{"formula": "hydroxylated (0001) surface of α-quartz SiO2 with 9.7 geminal silanol groups nm⁻²", "case": "etch step (*O)SiF3 + HF(g) → *OH + SiF4(g) (HF breaking the last Si-O back bond; once the site has reacted with 1 HF), periodic surface cell, 1.44 nm² in area", "xc": "rev-vdW-DF2//r2SCAN+rVV10", "remark": "r2SCAN+rVV10 missed its lab check on barriers; a higher saddle may lie on the way", "activation barrier (from the adsorbed state) [eV]": 1.48, "transition-state energy (relative to the separated reactants) [eV]": 1.00, "reverse barrier (from the adsorbed products) [eV]": 1.54}
{"formula": "Si(111):Br with one Br per top Si", "case": "etch step (*Si)2SiBr2 + HBr(g) → (*Si)SiBr3 + *SiH (HBr breaking the Si-Si back bond; once the site has reacted with 1 HBr), periodic surface cell, 1.15 nm² in area", "xc": "HSE06-D3(BJ)//r2SCAN+rVV10", "remark": "r2SCAN+rVV10 missed its lab check on barriers; a barrierless path may exist; a higher saddle may lie on the way; includes the strain of a crowded layer; other bonds change too; the saddle covers only a later part of the step", "activation barrier (from the adsorbed state) [eV]": 0.89, "transition-state energy (relative to the separated reactants) [eV]": 0.61, "overall barrier (largest rise from any state to a later one) [eV]": 0.89}